First-principles data

YAlCO (P63mc), neutral O vacancy, 32-atom cell, from the pure elements | MACE-MPA-0 (machine-learned potential) | defect formation energy 6.28 eV
Ti2SiAs3 (P-4m2), neutral As antisite on the Si site, 48-atom cell, chemical potentials of the pure elements | GGA-PBEsol | defect formation energy 0.46 eV